According to LDA, CoI2 (P-3m1) has a magnetic moment of 0.33 μB per atom.

At the PBEsol+D3(BJ) level, a neutral Se interstitial in CdZn3S2Se2 (Cm) (under +2.4% of biaxial strain in the (11-20) plane (on the ordered crystal's own axes), 32-atom cell, from the pure elements) (remark: doubtful: it includes the strain energy of another functional's geometry) shows a formation energy of 1.45 eV.

According to LDA, ordered BiSbS$_{0.5}$Te$_{2}$Se$_{0.5}$ (#8) (remark: doubtful: it includes the strain energy of another functional's geometry) has an energy of mixing from Bi2Sb2STe5 and Bi2Sb2SSe5 in the C2/m structure of -1.156 meV/atom.

At the PBEsol level, an In$_{2}$AlPSb$_{2}$(010) slab (#44) (6.6 Å film) shows a surface energy of 0.60 J/m².

At the PBEsol level, SrCaScVO6 (I-4) shows a formation energy of -3.07 eV per atom.

At the PBEsol level, NiAs-type PtSn (P63/mmc) shows a density of states within about 0.2 eV of the Fermi level of 0.364 states/eV per atom and a mean Fermi velocity of 9.804 10⁵ m/s.

At the PET-OMat-S (machine-learned potential) level, an ordered Mg$_{0.5}$Zn$_{0.5}$Te(110) slab (#26) (11.6 Å film) shows a surface energy of 0.23 J/m².

At the PBEsol level, Tl$_{3}$SiF$_{7}$ (#127) shows an electron effective mass of 0.46 electron masses.

According to LDA, Zr$_{2}$TiN$_{3}$ (#71) has a density of states within about 0.4 eV of the Fermi level of 0.389 states/eV per atom.

According to PBEsol, the (010) surface of In2O3 (Pbcn) (11.2 Å film) (remark: doubtful: it includes the strain energy of another functional's geometry) has a surface energy of 1.51 J/m².

At the revPBE level, a diniobium carbide(10$\bar{1}$0) slab (#164) (10.9 Å film) shows a density of states within about 0.2 eV of the Fermi level of 0.640 states/eV per atom.

At the PBEsol level, a neutral Zn vacancy in Mg2CdZnTe4 (P3m1) (32-atom cell, from the pure elements) (remark: doubtful) shows a formation energy of 2.42 eV.

According to LDA, an In$_{2}$AlPAs$_{2}$(010) slab (#8) (6.2 Å film) has a mean distance to the nearest neighbour of 2.437 Å, a distance between the film's outermost nuclei of 4.724 Å and a shortest distance between two atoms of 2.307 Å.

According to PBE+D3(BJ), a 2D form of SnCuO$_{2}$ (#99) (4 layers) (remark: doubtful) has a work function of 5.17 eV.

According to PBEsol, delta-Ni$_{3}$Sb has a density of states within about 0.2 eV of the Fermi level of 0.717 states/eV per atom.

At the PBEsol level, a zircon-type yttrium orthovanadate(110) slab (7.5 Å film) shows an ionization energy of 7.50 eV.

According to rev-vdW-DF2, a 2D form of cadmium chloride (#166) (1 layer) has an electron effective mass of 0.46 electron masses.

According to PBEsol, NaAgBi$_{2}$O$_{6}$ (#146) has a density of 7.419 g/cm³, a mean distance to the nearest neighbour of 2.167 Å, a lattice constant a of 5.656 Å, a lattice constant c of 15.63 Å, a mean distance from Ag to its 6 nearest neighbours of 2.389 Å and a mean distance from Na to its 6 nearest neighbours of 2.455 Å.

According to r2SCAN, TaWN2 (Pmm2) has a density of states within about 0.4 eV of the Fermi level of 0.378 states/eV per atom.

According to PBE, a Ga$_{2}$NP(11$\bar{2}$0) slab (#160) (5.3 Å film) has an electron affinity of 4.53 eV.

According to PET-OMAD-S (machine-learned potential), P substituting for Se (site 2 of 5) in Ta2W2Se5Te3 (P3m1) (1 in 15) (remark: doubtful: it includes the strain energy of another functional's geometry) has a substitution energy of 1.25 eV.

According to r2SCAN, a RhTaO$_{4}$(110) slab (#109) (7.1 Å film) has a surface energy of 1.56 J/m².

According to PBE, a WC-type niobium nitride(11$\bar{2}$0) slab (#187) (5.9 Å film) has a density of states within about 0.2 eV of the Fermi level of 0.643 states/eV per atom.

According to HSE06@PBE, a 2D form of ordered Sn$_{0.5}$Ge$_{0.5}$S$_{0.25}$Se$_{0.75}$ (#6) (1 layer) (remark: doubtful) has an ionization energy of 4.94 eV.